Calculated properties

Heusler LiNi$_{2}$Ge (Fm$\bar{3}$m) was studied in r2SCAN, where its states at the Fermi level per eV per atom of its element (Ni 3d) equals 0.82, its states at the Fermi level per eV per atom of its element (Ge 4s) equals 0.049 and its states at the Fermi level per eV per atom of its element (Ge 4p) equals 0.45.

FeZn5 (Cmmm) was studied in r2SCAN, where its states at the Fermi level equals 0.25 per eV per atom.

Within r2SCAN, Y$_{6}$Zn$_{2}$Bi (Immm) is found to have a permittivity at 633 nm (ε1) of -1.8 and a permittivity at 633 nm (ε2) of 15.

NaEuPS$_{4}$ (P2$_{1}$/m) was studied in r2SCAN shifted to the HSE06 gap, where its refractive index at long wavelengths equals 2.09, its electronic permittivity equals 4.39, its refractive index at 589 nm equals 2.26, its birefringence at long wavelengths equals 0.084, its birefringence at 589 nm equals 0.151 and its onset of direct absorption at 1 per μm equals 2.20 eV.

Y2CoSi (Amm2) was studied in r2SCAN with spin–orbit coupling, where its orbital moments (spins along c, Co) equals 0.090 μB and its orbital moments (spins along a, Co) equals 0.076 μB.

Sr$_{4}$CaF$_{10}$ (I4/m) was studied in HSE06, where its computed band gap equals 9.06 eV.

151Eu Mössbauer spectroscopy of Eu$_{3}$BeO$_{5}$ (Pnma) was studied in r2SCAN, where its mean isomer shift against EuF3 equals -3.1 mm/s.

C2H4N12 (P21/c) was studied in r2SCAN+rVV10 shifted to the HSE06 gap, where its onset of direct absorption at 1 per μm equals 3.15 eV, its computed onset above band gap equals 0.00 eV, its onset of direct absorption at 10 per μm equals 3.15 eV, its direct absorption at 589 nm equals 0.00 per μm and its efficiency of an ideal solar cell 0.5 μm thick by direct absorption equals 3.1 %.

Rb$_{4}$Mg$_{3}$F$_{10}$ (I4/mmm) was studied in r2SCAN, where its distance to the next valence band equals 0.00 eV.

Within r2SCAN, Zr$_{3}$GaC$_{2}$ (P6$_{3}$/mmc) is found to have an electrons per atom (filled shells, Zr 4d) of 2.8, an electrons per atom (filled shells, Ga 4s) of 1.3, a band centre from the Fermi level (filled shells, Ga 4s) of -5.63 eV, an electrons per atom (filled shells, Ga 4p) of 2.2, a band centre from the Fermi level (filled shells, Ga 4p) of -1.73 eV and an electrons per atom (filled shells, C 2p) of 3.3.

Within r2SCAN+U, Li$_{3}$Ti$_{2}$V$_{2}$O$_{8}$ (C2/m) is found to have a volume of 9.7 Å³ per atom.

Ba$_{9}$Pb$_{3}$N$_{2}$ (P$\bar{3}$m1) was studied in r2SCAN, where its states at the Fermi level per eV per atom of its element (Ba 5d) equals 0.17, its states at the Fermi level per eV per atom of its element (Pb 6s) equals 0.002, its states at the Fermi level per eV per atom of its element (Pb 6p) equals 0.13 and its states at the Fermi level per eV per atom of its element (N 2p) equals 0.13.